Relaxed structures from a DFT study of atomic C adsorbed on Al/Co-terminated CoAl(110) precovered with 6.6 O per nm²

They can include metastable forms and reference structures, such as a clean host or a free molecule. Learned potentials proposed many of the starting structures, and made any amorphous part.

A slab (Al32CCo32O6), relaxed in rev-vdW-DF2 with the first 32 atoms held:
71
Lattice="9.8332 0 0 -3.2777 9.2708 0 0 0 20" pbc="T T F"
Al 0 0 6
Co 2.458 0 6
Al 4.917 0 6
Co 7.375 0 6
Co -0.819 2.318 6
Al 1.639 2.318 6
Co 4.097 2.318 6
Al 6.555 2.318 6
Al -1.639 4.635 6
Co 0.819 4.635 6
Al 3.278 4.635 6
Co 5.736 4.635 6
Co -2.458 6.953 6
Al 0 6.953 6
Co 2.458 6.953 6
Al 4.917 6.953 6
Co 0.819 1.159 8.007
Al 3.278 1.159 8.007
Co 5.736 1.159 8.007
Al 8.194 1.159 8.007
Al 0 3.477 8.007
Co 2.458 3.477 8.007
Al 4.917 3.477 8.007
Co 7.375 3.477 8.007
Co -0.819 5.794 8.007
Al 1.639 5.794 8.007
Co 4.097 5.794 8.007
Al 6.555 5.794 8.007
Al -1.639 8.112 8.007
Co 0.819 8.112 8.007
Al 3.278 8.112 8.007
Co 5.736 8.112 8.007
Al 6.583 2.353 9.914
Al -0.024 6.916 9.914
Al 0.012 -0.001 9.998
Co 7.367 0.002 10.027
Al 1.646 2.313 9.996
Co 9.01 2.308 10.011
Al -1.637 4.634 10.014
Co 0.827 4.642 10.011
Al 3.282 4.624 9.998
Al 4.925 6.947 9.983
Co 2.454 6.96 10.027
Al 4.914 0.001 10.057
Co 4.104 2.317 10.058
Co 5.734 4.639 10.062
Co 7.371 6.954 10.062
Co -0.816 9.265 10.058
Co 5.839 1.36 11.847
Co 0.664 7.947 11.847
Co 0.744 1.232 11.89
Co 7.39 3.42 11.916
Co 2.364 3.524 11.89
Co -0.761 5.799 11.916
Co 4.073 5.828 11.855
Co 5.696 8.124 11.855
Al -0.034 3.5 12.063
Al 8.225 1.201 12.219
Al 1.609 5.751 12.219
Al 4.857 3.542 12.342
Al 6.509 5.827 12.332
Al -1.72 8.146 12.342
C 4.869 0.033 12.403
Al 3.232 8.144 12.54
Al 3.236 1.189 12.561
O 6.245 4.271 13.208
O 2.936 6.514 13.209
O -1.945 6.595 13.208
O 4.671 8.967 13.209
O 1.801 0.4 13.261
O 3.501 2.804 13.261

A slab (Al32CCo32O6), relaxed in rev-vdW-DF2 with the first 32 atoms held:
71
Lattice="9.8332 0 0 -3.2777 9.2708 0 0 0 20" pbc="T T F"
Al 0 0 6
Co 2.458 0 6
Al 4.917 0 6
Co 7.375 0 6
Co -0.819 2.318 6
Al 1.639 2.318 6
Co 4.097 2.318 6
Al 6.555 2.318 6
Al -1.639 4.635 6
Co 0.819 4.635 6
Al 3.278 4.635 6
Co 5.736 4.635 6
Co -2.458 6.953 6
Al 0 6.953 6
Co 2.458 6.953 6
Al 4.917 6.953 6
Co 0.819 1.159 8.007
Al 3.278 1.159 8.007
Co 5.736 1.159 8.007
Al 8.194 1.159 8.007
Al 0 3.477 8.007
Co 2.458 3.477 8.007
Al 4.917 3.477 8.007
Co 7.375 3.477 8.007
Co -0.819 5.794 8.007
Al 1.639 5.794 8.007
Co 4.097 5.794 8.007
Al 6.555 5.794 8.007
Al -1.639 8.112 8.007
Co 0.819 8.112 8.007
Al 3.278 8.112 8.007
Co 5.736 8.112 8.007
Al 3.296 4.622 9.95
Co 2.464 0.001 10.048
Co 7.38 0.006 10.016
Al 1.643 2.286 9.951
Al 6.566 2.31 9.978
Co 9.01 2.311 10.016
Al -1.627 4.638 9.989
Co 0.836 4.624 10.029
Co 2.474 6.941 10.029
Co 7.375 6.947 10.048
Al -0.003 6.955 10
Al 4.948 6.96 9.951
Al -3.255 9.255 10.017
Al 1.641 9.259 9.989
Co 4.091 2.323 10.084
Co 5.729 4.639 10.084
Co 5.729 1.174 11.841
Co 7.358 3.478 11.841
Co 0.822 1.228 11.878
Co 2.409 3.52 11.905
Co -0.771 5.753 11.897
Co 4.04 5.826 11.906
Co 0.874 8.08 11.897
Co 5.672 8.086 11.878
Al 1.571 5.843 12.147
Al -0.035 3.538 12.175
Al 3.208 8.124 12.175
Al 8.155 1.187 12.299
Al -1.696 8.153 12.304
Al 3.229 1.207 12.398
Al 6.494 5.824 12.398
Al 4.865 3.513 12.598
C 3.174 4.709 12.926
O 4.671 1.874 13.242
O -0.348 2.055 13.163
O 6.345 4.242 13.242
O -1.927 6.596 13.17
O -0.306 8.889 13.17
O 4.502 8.914 13.163

A slab (Al32CCo32O6), relaxed in rev-vdW-DF2 with the first 32 atoms held:
71
Lattice="9.8332 0 0 -3.2777 9.2708 0 0 0 20" pbc="T T F"
Al 0 0 6
Co 2.458 0 6
Al 4.917 0 6
Co 7.375 0 6
Co -0.819 2.318 6
Al 1.639 2.318 6
Co 4.097 2.318 6
Al 6.555 2.318 6
Al -1.639 4.635 6
Co 0.819 4.635 6
Al 3.278 4.635 6
Co 5.736 4.635 6
Co -2.458 6.953 6
Al 0 6.953 6
Co 2.458 6.953 6
Al 4.917 6.953 6
Co 0.819 1.159 8.007
Al 3.278 1.159 8.007
Co 5.736 1.159 8.007
Al 8.194 1.159 8.007
Al 0 3.477 8.007
Co 2.458 3.477 8.007
Al 4.917 3.477 8.007
Co 7.375 3.477 8.007
Co -0.819 5.794 8.007
Al 1.639 5.794 8.007
Co 4.097 5.794 8.007
Al 6.555 5.794 8.007
Al -1.639 8.112 8.007
Co 0.819 8.112 8.007
Al 3.278 8.112 8.007
Co 5.736 8.112 8.007
Al 1.623 2.289 9.943
Al 4.949 6.984 9.9
Al 6.548 2.324 9.991
Co 9.004 2.308 10.005
Al -1.636 4.636 10.011
Co 0.838 4.642 10.026
Al -0.006 6.95 9.983
Co 2.482 6.957 10.029
Al -3.275 9.264 10.002
Al 1.632 9.269 9.981
Co 4.08 9.266 10.026
Co 4.078 2.314 10.065
Al 3.299 4.624 10.059
Co 5.749 4.641 10.055
Co 7.373 6.95 10.064
Co -0.819 9.263 10.054
Co 5.717 1.15 11.849
Co 0.822 8.106 11.848
Co 0.762 1.22 11.902
Co 2.262 3.367 11.921
Co 7.419 3.412 11.899
Co -0.715 5.759 11.897
Co 4.317 5.964 11.854
Co 5.703 8.078 11.878
Al 8.172 1.185 12.138
Al -0.085 3.471 12.094
Al 1.65 5.788 12.217
Al 3.248 1.124 12.321
Al -1.654 8.113 12.252
C 3.328 4.656 12.404
Al 3.266 8.146 12.351
Al 6.62 5.788 12.493
Al 4.935 3.465 12.562
O 1.883 0.351 13.205
O 4.613 1.846 13.239
O -1.804 6.609 13.223
O 1.899 7.309 13.182
O 4.624 8.996 13.186
O 6.375 4.202 13.297

A slab (Al32CCo32O6), relaxed in rev-vdW-DF2 with the first 32 atoms held:
71
Lattice="9.8332 0 0 -3.2777 9.2708 0 0 0 20" pbc="T T F"
Al 0 0 6
Co 2.458 0 6
Al 4.917 0 6
Co 7.375 0 6
Co -0.819 2.318 6
Al 1.639 2.318 6
Co 4.097 2.318 6
Al 6.555 2.318 6
Al -1.639 4.635 6
Co 0.819 4.635 6
Al 3.278 4.635 6
Co 5.736 4.635 6
Co -2.458 6.953 6
Al 0 6.953 6
Co 2.458 6.953 6
Al 4.917 6.953 6
Co 0.819 1.159 8.007
Al 3.278 1.159 8.007
Co 5.736 1.159 8.007
Al 8.194 1.159 8.007
Al 0 3.477 8.007
Co 2.458 3.477 8.007
Al 4.917 3.477 8.007
Co 7.375 3.477 8.007
Co -0.819 5.794 8.007
Al 1.639 5.794 8.007
Co 4.097 5.794 8.007
Al 6.555 5.794 8.007
Al -1.639 8.112 8.007
Co 0.819 8.112 8.007
Al 3.278 8.112 8.007
Co 5.736 8.112 8.007
Al 1.639 2.279 9.926
Al 4.954 6.966 9.926
Co 7.379 0.01 10.024
Al 6.561 2.313 9.969
Co 9.006 2.31 10.024
Al -1.629 4.64 9.993
Co 0.828 4.623 10.022
Al 3.296 4.622 10.043
Co 2.473 6.95 10.022
Al -0.001 6.954 9.992
Al -3.254 9.254 10.011
Al 1.638 9.259 9.993
Co 2.462 -0.001 10.052
Co 4.088 2.32 10.065
Co 5.731 4.643 10.065
Co -2.457 6.95 10.052
Co 5.713 1.198 11.838
Co 7.33 3.485 11.838
Co 0.799 1.231 11.869
Co 2.276 3.372 11.904
Co -0.766 5.772 11.898
Co 4.135 6.001 11.904
Co 0.858 8.069 11.898
Co 5.661 8.107 11.869
Al 1.589 5.83 12.109
Al -0.103 3.546 12.197
Al 3.178 8.186 12.197
Al 8.13 1.204 12.306
Al -1.715 8.166 12.321
Al 3.223 1.178 12.405
Al 6.519 5.839 12.406
Al 4.852 3.523 12.524
C 3.204 4.688 12.561
O 4.647 1.904 13.226
O -0.351 2.038 13.169
O 6.31 4.255 13.226
O -1.91 6.603 13.186
O -0.306 8.87 13.186
O 4.517 8.922 13.169

A slab (Al32CCo32O6), relaxed in rev-vdW-DF2 with the first 32 atoms held:
71
Lattice="9.8332 0 0 -3.2777 9.2708 0 0 0 20" pbc="T T F"
Al 0 0 6
Co 2.458 0 6
Al 4.917 0 6
Co 7.375 0 6
Co -0.819 2.318 6
Al 1.639 2.318 6
Co 4.097 2.318 6
Al 6.555 2.318 6
Al -1.639 4.635 6
Co 0.819 4.635 6
Al 3.278 4.635 6
Co 5.736 4.635 6
Co -2.458 6.953 6
Al 0 6.953 6
Co 2.458 6.953 6
Al 4.917 6.953 6
Co 0.819 1.159 8.007
Al 3.278 1.159 8.007
Co 5.736 1.159 8.007
Al 8.194 1.159 8.007
Al 0 3.477 8.007
Co 2.458 3.477 8.007
Al 4.917 3.477 8.007
Co 7.375 3.477 8.007
Co -0.819 5.794 8.007
Al 1.639 5.794 8.007
Co 4.097 5.794 8.007
Al 6.555 5.794 8.007
Al -1.639 8.112 8.007
Co 0.819 8.112 8.007
Al 3.278 8.112 8.007
Co 5.736 8.112 8.007
Al 6.543 2.334 9.943
Al -1.647 4.658 9.925
Al 1.631 9.255 9.947
Al 1.628 2.307 9.974
Co 8.998 2.32 10.042
Co 0.803 4.644 10.023
Al 3.257 4.636 9.984
Co 2.454 6.95 10.026
Al -0.008 6.965 10.02
Al 4.922 6.968 10.016
Al -3.254 9.257 9.991
Co 2.47 0.001 10.053
Co 7.384 0.024 10.069
Co 4.123 2.308 10.053
Co 5.737 4.634 10.072
Co 7.367 6.937 10.055
Co 2.51 3.378 11.84
Co -0.826 5.683 11.849
Co 5.717 1.19 11.914
Co 7.427 3.471 11.882
Co 4.076 5.771 11.861
Co 0.887 8.155 11.874
Co 0.804 1.144 11.956
Co 5.784 8.18 11.985
Al 8.114 1.197 12.133
Al 3.332 8.099 12.136
Al 3.257 1.179 12.242
Al 0.055 3.412 12.186
Al 1.678 5.766 12.31
Al -1.533 8.037 12.282
Al 4.858 3.454 12.358
Al 6.546 5.697 12.42
C 6.588 2.346 12.909
O 9.348 0.467 13.142
O 0.336 4.908 13.162
O 5.103 4.997 13.249
O 7.04 7.196 13.214
O 2.134 7.269 13.183
O -0.349 8.992 13.225

A slab (Al32Co32O6), relaxed in rev-vdW-DF2 with the first 32 atoms held:
70
Lattice="9.8332 0 0 -3.2777 9.2708 0 0 0 20" pbc="T T F"
Al 0 0 6
Co 2.458 0 6
Al 4.917 0 6
Co 7.375 0 6
Co -0.819 2.318 6
Al 1.639 2.318 6
Co 4.097 2.318 6
Al 6.555 2.318 6
Al -1.639 4.635 6
Co 0.819 4.635 6
Al 3.278 4.635 6
Co 5.736 4.635 6
Co -2.458 6.953 6
Al 0 6.953 6
Co 2.458 6.953 6
Al 4.917 6.953 6
Co 0.819 1.159 8.007
Al 3.278 1.159 8.007
Co 5.736 1.159 8.007
Al 8.194 1.159 8.007
Al 0 3.477 8.007
Co 2.458 3.477 8.007
Al 4.917 3.477 8.007
Co 7.375 3.477 8.007
Co -0.819 5.794 8.007
Al 1.639 5.794 8.007
Co 4.097 5.794 8.007
Al 6.555 5.794 8.007
Al -1.639 8.112 8.007
Co 0.819 8.112 8.007
Al 3.278 8.112 8.007
Co 5.736 8.112 8.007
Co 7.377 0.008 10.012
Al 1.662 2.316 9.983
Co 4.114 2.31 10.05
Al 6.571 2.307 9.979
Co 9.007 2.314 10.012
Al -1.627 4.639 9.991
Co 0.806 4.644 9.993
Al 3.294 4.624 9.972
Co 5.749 4.622 10.05
Al 4.926 6.932 9.983
Al -0.006 6.957 9.996
Co 2.446 6.963 9.993
Al -3.259 9.257 10.018
Al 1.639 9.259 9.991
Co 2.46 0.006 10.052
Co 7.37 6.949 10.052
Co 5.702 1.191 11.843
Co 7.333 3.498 11.843
Co 0.795 1.245 11.877
Co 2.384 3.57 11.854
Co -0.781 5.774 11.899
Co 3.985 5.833 11.854
Co 0.852 8.083 11.899
Co 5.646 8.107 11.877
Al 1.609 5.815 12.11
Al -0.025 3.551 12.155
Al 3.199 8.111 12.155
Al 8.136 1.2 12.276
Al -1.73 8.176 12.324
Al 3.186 1.232 12.372
Al 6.456 5.857 12.372
Al 4.775 3.576 12.465
O 4.616 1.944 13.192
O -0.394 2.09 13.153
O 6.261 4.27 13.192
O -1.946 6.6 13.16
O -0.315 8.905 13.16
O 4.454 8.946 13.153
